{"formula": "BaSrPt2Al12", "sg": "I4/mmm", "xc": "OFR2", "remark": "doubtful: it includes the strain energy of another functional's geometry", "formation energy [eV atom⁻¹]": -0.53}